KSbI$_{4}$ (space group No. 12), ε$_{biax}$ = +1.5% in the (100) plane | HSE06+D3 | longest I bond length in the first coordination shell: 3.068 Å | out-of-plane strain normal to (100): -1.306 %
C4H7BrINTe2 (space group Cc), at 9 GPa | HSE06 | longest I bond length in the first coordination shell: 2.990 Å | ΔV/V: -34.69 %
C$_{3}$H$_{4}$I$_{2}$O$_{2}$ (space group No. 14), under 1.5 GPa | HSE06+D3 | longest I bond length in the first coordination shell: 2.133 Å | ΔV/V: -12.40 %